First-principles data

Calculations on LiCa2C3H (P4/mbm) with r2SCAN + SOC yield an undoped electrical conductivity over relaxation time at 900 K of 0.00048 ×10¹⁸ per Ω m s.
With r²SCAN, we obtain for CaMg3Si4O12 (C2) (absolute temperature 600 K) a 3rd-order/2nd-order force ratio in percent for thermal displacements with classical statistics of 19, a 4ph percentage of the scattering rate of heat-carrying modes of 12 and a coherence contribution to lattice thermal conductivity in percent of 29.